Within PBE, C-site N (next to 3 Hf and 3 W) in Hf2W2C3 (space group R-3m, No. 166) (1 in every 12 substituted) is found to have a substitution energy of -0.64 eV.
Pt-site Cu in Mo6PtAl (space group Pm-3, No. 200) (1 in every 4 substituted) was studied in r²SCAN, where its substitution energy equals 1.38 eV.
Within SevenNet-l3i5+D3(BJ) (machine-learned potential), Sn-site Ga in SnPtS3Se (space group Pm, No. 6) (1 in every 4 substituted) is found to have a substitution energy of -0.13 eV.
Cu-site Cd (next to 8 Al and 3 Co) in CoNiCu2Al6 (space group P3m1, No. 156) (1 in every 6 substituted) was studied in PBEsol, where its substitution energy equals 1.34 eV.
Within r²SCAN, Si-site Ge in La3Si2 (space group P4/mbm, No. 127) (1 in every 12 substituted) is found to have a substitution energy of -0.37 eV.
Ir-site Ga in RuIr2NiSi8 (space group Cmmm, No. 65) (1 in every 4 substituted) was studied in r2SCAN+rVV10, where its substitution energy equals 2.50 eV.
Within PBE, Hf-site Ta in HfZr3N4 (space group Pm-3m, No. 221) (1 in every 4 substituted) (remark: doubtful: it includes the strain energy of another functional's geometry) is found to have a substitution energy of 1.64 eV.
La-site Sr (6-fold site) in La3Ag4Sn4 (space group C2/m, No. 12) (1 in every 9 substituted) was studied in PBEsol, where its substitution energy equals 0.58 eV.
Fe-site Co in iron diarsenide (space group Pnnm, No. 58) (1 in every 8 substituted) was studied in SevenNet-0 (machine-learned potential), where its substitution energy equals -0.12 eV.
K-site Ba in high-pressure rhombohedral KO3Cl (1 in every 7 substituted) was studied in revPBE (remark: doubtful: it includes the strain energy of another functional's geometry), where its substitution energy equals 1.00 eV.
N-site O (site 4 of 4) in tin nitride (space group P31c, No. 159) (1 in every 16 substituted) was studied in PBE (remark: doubtful: it includes the strain energy of another functional's geometry), where its substitution energy equals -2.54 eV.
Within SevenNet-0 (machine-learned potential), Zn-site Ag (next to 3 S and 1 Te) in Zn6S4TeSe (space group R3, No. 146) (1 in every 12 substituted) is found to have a substitution energy of 1.22 eV.
Within LDA, Ga-site Si (site 2 of 2) in InGa2Al3P6 (space group Cm, No. 8) (1 in every 6 substituted) (remark: doubtful: it includes the strain energy of another functional's geometry) is found to have a substitution energy of 1.18 eV.
Within revTPSS, In-site Sn (site 4 of 5) in In5AlN6 (space group Cm, No. 8) (1 in every 15 substituted) (remark: doubtful: it includes the strain energy of another functional's geometry) is found to have a substitution energy of 0.10 eV.
Within r²SCAN, Al-site Cd in rock-salt aluminum arsenide (1 in every 16 substituted) is found to have a substitution energy of 0.69 eV.
Within LDA, Si-site Al in chromium silicon telluride (space group R-3, No. 148) (1 in every 6 substituted) (remark: doubtful: it includes the strain energy of another functional's geometry) is found to have a substitution energy of -0.11 eV.
Within r2SCAN+rVV10, N-site O (site 4 of 4) in HfTi2N3 (space group P2/m, No. 10) (1 in every 12 substituted) is found to have a substitution energy of -1.40 eV.
Within r²SCAN, C-site P (next to 3 Nb and 3 Ta) in Ta2NbC3 (space group P-3m1, No. 164) (1 in every 12 substituted) is found to have a substitution energy of 1.73 eV.
Within PBE, Ge-site Sb in GeSi3 (space group R-3, No. 148) (1 in every 8 substituted) is found to have a substitution energy of 0.48 eV.
Within PBEsol, Cl substituting for Se in Cu3VSe4 (space group P-43m) (1 in 16) is found to have a substitution energy of 0.58 eV.
Ga-site Ti (site 3 of 6) in Ga3AsSb2 (space group Pm, No. 6) (1 in every 12 substituted) was studied in PBEsol (remark: doubtful), where its substitution energy equals 1.22 eV.
Pb-site Au in La2PbS4 (space group I-42d, No. 122) (1 in every 4 substituted) was studied in MACE-MPA-0 (machine-learned potential) (remark: doubtful), where its substitution energy equals 1.42 eV.
N-site Si (site 1 of 3) in Al2NP (space group P3m1, No. 156) (1 in every 9 substituted) was studied in PW91 (remark: doubtful: it includes the strain energy of another functional's geometry), where its substitution energy equals 3.57 eV.
Within PBEsol, In-site Hg (4-fold site) in Zn3In2Te6 (space group P3m1, No. 156) (1 in every 6 substituted) (remark: doubtful: it includes the strain energy of another functional's geometry) is found to have a substitution energy of 0.29 eV.
Ru substituting for Al in A15 Mo3Al (space group Pm-3n) (1 in 8) was studied in MACE-MPA-0 (machine-learned potential), where its substitution energy equals 1.32 eV.
Within PW91, C-site Al in CSi7 (space group R3m, No. 160) (1 in every 4 substituted) (remark: doubtful: it includes the strain energy of another functional's geometry) is found to have a substitution energy of -1.20 eV.
Within PBE, Ni-site Au in nickel monoaluminide (space group R-3m, No. 166) (biaxial ε∥ = +1.6% in (0001) ({111} in cubic indices), 1/16 substitution) is found to have a substitution energy of 0.34 eV.
Cu-site Co in PtCuAl4 (space group P4/mmm, No. 123) (1 in every 4 substituted) was studied in PBEsol, where its substitution energy equals -0.39 eV.
Within rev-vdW-DF2, Se-site Cl (site 2 of 3) in Hf2TaSe6 (space group P-3m1, No. 164) (1 in every 24 substituted) (remark: doubtful) is found to have a substitution energy of -0.79 eV.
Within SCAN, Ba-site La in orthorhombic barium hydride (1 in every 8 substituted) (remark: doubtful: it includes the strain energy of another functional's geometry) is found to have a substitution energy of 0.65 eV.
Nb-site Fe in NbWS4 (space group P-6m2, No. 187) (1 in every 4 substituted) was studied in PBE (remark: doubtful: it includes the strain energy of another functional's geometry), where its substitution energy equals 1.70 eV.
In substituting for Ti (site 2 of 2) in HfWTi2O8 (space group Cmm2) (1 in 4) was studied in r²SCAN (remark: doubtful: it includes the strain energy of another functional's geometry), where its substitution energy equals 3.79 eV.